Calculated properties

[HSEsol] zinc silicon nitride(11-20) (P3m1, No. 156), d_slab = 7.6 Å: calculated lowest direct bandgap = 2.305 eV